Calculations on Ca5O6Sr (C2/m, No. 12) with r²SCAN yield a direction-averaged hole mass m_h (harmonic mean) of 0.883 m₀.

With optPBE-vdW, we obtain for the (11-20) surface of Cd3Zn2S2Se3 (R3m) (4.1 Å film) an ionization potential of 6.04 eV.